Simulation summary

When GdHg$_{16}$Be$_{3}$PSe$_{19}$ (P1) is calculated with HSEsol, the ΔH$_{f}$ is -0.45 eV/atom.

When ThSiSeS$_{3}$ (C2) is calculated with DFT-r2SCAN, the ΔH$_{f}$ is -1.43 eV/atom.

When V2SiO5 (P-1) is calculated with r2SCAN+U, the ΔH$_{f}$ is -2.74 eV/atom.

When Zr$_{7}$Ta$_{2}$N$_{9}$ (Fm$\bar{3}$m) is calculated with DFT-r2SCAN, the ΔH$_{f}$ is -1.73 eV/atom.

We ran DFT-PBEsol on Pd3Te2 (R32) and found that its ΔH$_{f}$ is -0.39 eV/atom.

When K4Ti3S14 (C2/c) is calculated with r2SCAN+rVV10, the ΔH$_{f}$ is -1.08 eV/atom.

When HfNb$_{2}$C$_{3}$ (P6$_{3}$/mmc) is calculated with DFT-r2SCAN, the ΔH$_{f}$ is -0.73 eV/atom.

We ran DFT-r2SCAN on Ba$_{4}$Nb$_{6}$O$_{19}$ (I23) and found that its ΔH$_{f}$ is -3.09 eV/atom.

We ran DFT-r2SCAN on ZnBeO$_{2}$ (I$\bar{4}$2d) and found that its ΔH$_{f}$ is -2.26 eV/atom.

When Al$_{8}$C$_{3}$N$_{4}$ (R$\bar{3}$m) is calculated with DFT-HSE06, the ΔH$_{f}$ is -0.77 eV/atom.

When GaTi$_{14}$Sn$_{4}$RuO$_{40}$ (P$\bar{1}$) is calculated with DFT-r2SCAN, the ΔH$_{f}$ is -2.82 eV/atom.

We ran r2SCAN+rVV10 on Ni$_{8}$In$_{4}$MoTe$_{8}$ (P6$_{3}$/mmc) and found that its ΔH$_{f}$ is -0.22 eV/atom.

When antiperovskite Ba$_{3}$SnO (Pm$\bar{3}$m) is calculated with r2SCAN+rVV10, the ΔH$_{f}$ is -1.67 eV/atom.

We ran DFT-r2SCAN on TiVGaC (Pnma) and found that its ΔH$_{f}$ is -0.73 eV/atom.

We ran DFT-r2SCAN on Bi$_{4}$Nb$_{10}$WTcO$_{36}$ (P$\bar{1}$) and found that its ΔH$_{f}$ is -2.48 eV/atom.

We ran DFT-r2SCAN on BaPbZr$_{2}$O$_{6}$ (R3) and found that its ΔH$_{f}$ is -3.15 eV/atom.